Simulation summary

formula & space group & system & method & remark & result & expt. \\
\hline
Cu$_4$CoSnSiS$_7$ & P1 & - & MS1 & not the ground state & largest atomic spin magnetic moment 2.360 μ_B & - \\
Ca$_4$AuGa$_3$ & Pmm2 & neutral vacant Ca site (next to 4 Au and 3 Ga), 32-atom cell & HSE06 & - & density of states within about 0.4 eV of the Fermi energy 0.434 states/eV per atom & - \\
W2MoS6 & Cm & - & HSE06@PBE & - & calculated smallest direct gap 1.536 eV & - \\
NiAsO$_4$(100) & I4$_1$md & 9.3 Å film & HSE06 & - & largest atomic spin magnetic moment 1.378 μ_B & - \\
GeSe & R$\bar{3}$m & - & WC & doubtful: it includes the strain energy of another functional's geometry & formation enthalpy -0.26 eV per atom & GeSe (Pnma): formation enthalpy -0.26066 eV/atom (298.15 K) \\
Mg5Pt20Zn13Sn2 & I4 & close pair & PET-OMat-S (machine-learned potential) & - & pair interaction energy (negative = attractive) 0.326 eV & - \\
TlCdCrCl6 & P312 & neutral Cl interstitial, 27-atom cell, from the pure elements & GAM & doubtful: it includes the strain energy of another functional's geometry & defect formation energy 1.25 eV & - \\
SnSi$_3$C$_2$Ge$_2$(110) & Fmm2 & 9.8 Å film & LDA & - & ionisation energy 4.76 eV & - \\
rhombohedral AuHf$_{3}$N & R-3m & - & r²SCAN+SOC & - & density of states within about 0.4 eV of the Fermi energy 0.541 states/eV per atom & - \\
TiAg$_4$(100) & I4/m & 6.4 Å film & PBEsol & - & density of states within about 0.2 eV of the Fermi energy 0.984 states/eV per atom & - \\
CaNiSi$_3$ & I4mm & neutral vacant Si site (5-fold site), 25-atom cell & HSE06 & - & density of states within about 0.4 eV of the Fermi energy 0.219 states/eV per atom & - \\
CaLa$_4$Ag$_5$(110) & P4/mmm & 10.5 Å film & BLYP & - & work function φ 1.77 eV & - \\
CoPt$_2$Ni$_4$(100) & C2/m & 8.4 Å film & PBEsol & - & net magnetic moment μ 0.80 μB per atom & - \\
Hf$_2$Ir(100) & I4/mmm & 8.1 Å film & SG4 & - & density of states within about 0.2 eV of the Fermi energy 1.054 states/eV per atom & - \\
Sc$_2$TiZn$_3$ & P4/mmm & - & HSE06 & - & calculated energy band gap 0.00 eV & - \\
SnAs2Te4 & C2/m & - & r²SCAN+rVV10 & - & a-axis length 7.230 Å; b-axis length 4.165 Å; lattice parameter c 13.77 Å; mass per unit volume 6.335 g/cc; mean NN distance 2.928 Å; average nearest-neighbor distance around Sn (CN = 6) 3.102 Å & - \\
Cr$_2$Co$_5$Ir & I4/mmm & - & BLYP & doubtful: it includes the strain energy of another functional's geometry & formation enthalpy 0.05 eV per atom & - \\
Au4In3Sn2Sb & P3m1 & neutral Sn-on-Au antisite (next to 1 Au, 1 In and 6 Sn), 30-atom cell, from the pure elements & PBEsol & - & defect formation energy 0.81 eV & - \\
InGa$_2$P$_3$(100) & C2 & 17.7 Å film & HISS+SOC & - & calculated energy band gap 2.10 eV & - \\
CsTlK2S2 & Pmn21 & - & WC & doubtful: it includes the strain energy of another functional's geometry & formation enthalpy -0.90 eV per atom & - \\
CoAl$_3$(0001) & P6$_3$/mmc & 11.2 Å film & LDA & doubtful: it includes the strain energy of another functional's geometry & γ$_{surf}$ 1.78 J m⁻² & - \\
InAl$_2$N$_3$ & Imm2 & neutral H interstitial, 54-atom cell, from the pure elements & HSE06 & doubtful: it includes the strain energy of another functional's geometry & defect formation energy 2.15 eV & - \\
MgHfZrAg(110) & P4mm & 8.9 Å film & r²SCAN & - & density of states within about 0.2 eV of the Fermi energy 0.851 states/eV per atom & - \\
Sc$_2$SbSe(001) & Pmmn & 6.9 Å film & v2-sregTM & - & density of states within about 0.2 eV of the Fermi energy 0.547 states/eV per atom & - \\